Simulation summary

formula & system & theory & remark & result \\
\hline
gaseous Mo(iPrCp)2H⁻ & anion of: hydridobis(isopropylcyclopentadienyl)molybdenum & ωB97M-V//ωB97X-D3(BJ) & - & ground-state multiplicity 1 \\
gaseous YCl2⁻ & anion of: yttrium dichloride & ωB97M-V//ωB97X-D3(BJ) & - & ground-state multiplicity 1 \\
gaseous MoHCl3(NCMe)2 & NCMe: acetonitrile & ωB97M-V//PBE0-D3(BJ) & - & spin multiplicity of the ground state 3 \\
gaseous V(O)Me2⁻ & anion of: dimethyloxovanadium & ωB97M-V//ωB97X-D3(BJ) & - & ground-state multiplicity 3 \\
gaseous SnOBr⁺ & rearranged, cation of: bromooxotin & ωB97M-V//ωB97X-D3(BJ) & - & ground-state multiplicity 1 \\
gaseous W(OMe)2⁻ & anion of: dimethoxotungsten & ωB97M-V//ωB97X-D3(BJ) & the ion is at best metastable & ground-state multiplicity 4 \\
gaseous IrH(chd)⁺ & cation of: (1,3-cyclohexadiene)hydridoiridium & ωB97M-V//ωB97X-D3(BJ) & - & ground-state multiplicity 2 \\
gaseous Ge(NEt2)2 & - & ωB97M-V//PBE0-D3(BJ) & - & spin multiplicity of the ground state 1 \\
gaseous MoCpH(CO)⁻ & anion of: carbonyl(cyclopentadienyl)hydridomolybdenum & ωB97M-V//ωB97X-D3(BJ) & a ground state's spin is unsure & ground-state multiplicity 2 \\
gaseous MoCl4(OMe)⁺ & cation of: tetrachloro(methoxo)molybdenum & ωB97M-V//ωB97X-D3(BJ) & - & ground-state multiplicity 1 \\
gaseous MnO⁺ & cation of: manganese monoxide & ωB97M-V//ωB97X-D3(BJ) & spin-contaminated & ground-state multiplicity 5 \\
gaseous RhCl2Br⁺ & cation of: bromodichlororhodium & ωB97M-V//ωB97X-D3(BJ) & a ground state's spin is unsure & ground-state multiplicity 4 \\